First-principles data

bare GaAs(110), band of the antisymmetric C-H stretch of CH3 bonded to N (the lower in wavenumber of 2 such; 2 modes per cell) at the reacting site after the step SiMe3(NMe2) → SiMe3* + NMe2*, 1.4 nm² cell by PBEsol (remark: the product may have lower forms) => ω_harm (intensity-weighted mean) 2874 cm⁻¹
monoclinic ZrO2 (P21/c), Al on Zr's site next to N on O's site, charge +3, at a 3-fold site of O, C1 symmetry, local vibrational mode: the 2nd highest of 2, an asymmetric O-N-O stretch by r²SCAN (remark: its lab check passed, but had no case like this) => harmonic frequency ω 981 cm⁻¹, harmonic frequency calculated in the 72-atom host supercell with one k-point 991 cm⁻¹, harmonic vibrational frequency with the defect's ¹⁴N replaced by ¹⁵N 961 cm⁻¹, harmonic frequency ω with an O atom 1.36 Å away from the defect's N labeled as ¹⁸O instead of ¹⁶O 967 cm⁻¹
Si(001)-(2×1) surface terminated with chlorine except at the reaction site, band of the bend of SiH bonded to two Cl and Si (the lower in wavenumber of 2 such; one mode per cell) at the reacting site after the step SiHCl3(g) → SiHCl2* + Cl* (at the two atoms of one dimer (bare Si and bare Si)), 2.4 nm² surface cell by rev-vdW-DF2 (remark: the product may have lower forms) => harmonic frequency ω 725 cm⁻¹
amorphous SiO2 with a surface OH density of 4.1 nm⁻², band of the torsion of OH bonded to Si (mixed with the motion of the slab's own bonds; skeletal bend at Si bonded to four O; the higher in wavenumber of 2 such; one mode per cell) at the reacting site after the step O-H* + SiMe3(OEt) → O-SiMe2(OEt)* + CH4, 1.5 nm² surface cell by r2SCAN+rVV10 (remark: such values missed their lab check in r2SCAN+rVV10; one small patch, and a learned potential made the glass; the product may have lower forms; less sure, as it couples to atoms that were held) => harmonic frequency ω 790 cm⁻¹
AlN, C_N-Y_Al complex, charge +3, C1 symmetry, local vibrational mode: the only one, mainly a stretch of N-C by HSE06 at r2SCAN's lattice (remark: the structure may be metastable in r2SCAN) => harmonic frequency ω 1225 cm⁻¹
GaN, Li_Ga-Sn_Ga complex, charge -1, Cs symmetry, local vibrational mode: the 4th highest of 9, in a phonon gap by r²SCAN (remark: its lab check passed, but had no case like this) => harmonic frequency ω 521 cm⁻¹
cubic BAs (F-43m), As_B-H_i complex, charge +1, C3v symmetry, local vibrational mode: the highest of 2, mainly a stretch of As-H by RPBE at r2SCAN's lattice (remark: the cell may be too small) => harmonic frequency calculated in the 64-atom host supercell with one k-point 1940 cm⁻¹
GaP, N_P-O_P complex, charge +1, Cs symmetry, local vibrational mode: the 6th highest of 6, in a phonon gap by r²SCAN (remark: its lab check passed, but had no case like this) => harmonic frequency ω 278 cm⁻¹, ω_harm (¹⁶O→¹⁸O at defect O) 268 cm⁻¹
diamond-cubic Ge (Fd-3m), Al on Ge's site next to interstitial Li, at the measured lattice, charge 0, C3v symmetry, local vibrational mode: the 2nd highest of 4, 2-fold degenerate by r²SCAN => harmonic frequency ω 368 cm⁻¹, harmonic frequency calculated in the 64-atom host supercell with one k-point 376 cm⁻¹, ω_harm (⁶Li substituted for ⁷Li at the defect Li) 391 cm⁻¹
ferroelectric orthorhombic HfO2, N_O-Si_Hf complex, charge +3, at a 3-fold site of O, C1 symmetry, local vibrational mode: the highest of 2 by PBEsol at r2SCAN's lattice (remark: its lab check passed, but had no case like this) => harmonic frequency ω 947 cm⁻¹
clean Ru(0001) surface, band of the C-H stretch of CH3 bonded to two Ru (the lower in wavenumber of 2 such; one mode per cell) at the reacting site after the step AlMe3 → AlMe2* + Me*, 1.0 nm² surface cell by r2SCAN+rVV10 (remark: such values missed their lab check in r2SCAN+rVV10; the product may have lower forms) => harmonic frequency ω 2325 cm⁻¹, fundamental frequency in the Morse oscillator model 2188 cm⁻¹, harmonic freq. (deuterated, H → D) 1695 cm⁻¹
clean Mo(110) surface, band of the bend of CH bonded to two C and two Mo (mixed with the skeletal bend at CH bonded to two C and two Mo; bend of CH bonded to two C and Mo; the 5th highest in wavenumber of 5 such; one mode per cell) at the reacting site after the step C5H5* → C5H4* + H* (earlier: Cp is adsorbed alone), 1.1 nm² surface cell by PBEsol (remark: such values missed their lab check in r2SCAN+rVV10; the product may have lower forms) => harmonic frequency ω 797 cm⁻¹